According to optPBE-vdW, NaLaYAg (space group P4mm) has a formation energy of -0.05 eV per atom.

According to vdW-DF3-opt1, YPdGa2 (space group R-3m) has a formation energy of -0.75 eV per atom.

At the DFT (r2SCAN) level, RbKS (space group F-43m) shows a formation energy of -1.24 eV per atom.

At the r2SCAN+rVV10 level, InSbS4 (space group P2/m) (remark: doubtful: it includes the strain energy of another functional's geometry) shows a formation energy of -0.45 eV per atom.

At the AM05 level, Mg2Sc6NO (space group Fm-3m) shows a formation energy of -1.15 eV per atom.

According to r2SCAN+rVV10, Ba2IrNi (space group R3m) has a formation energy of -0.16 eV per atom.

At the hybrid DFT (HSE06) level, InAl2BAs4 (space group P3m1) (remark: doubtful: it includes the strain energy of another functional's geometry) shows a formation energy of -0.19 eV per atom.

At the SCAN+rVV10 level, AgHg2InSe4 (space group I-42m) shows a formation energy of -0.31 eV per atom.

According to DFT (r2SCAN), ordered RbCd0.5Zn0.5P (space group P-6m2) has a formation energy of -0.47 eV per atom.

According to DFT (r2SCAN), Ca2MgPAs (space group Cmc21) has a formation energy of -1.26 eV per atom.

According to DFT-PBEsol, ordered Rb2Sn1.5Ge0.5SbBi (space group Cm) has a formation energy of -0.27 eV per atom.

At the r2SCAN+SOC level, KRbLiVTe4 (space group I-4) shows a formation energy of -0.82 eV per atom.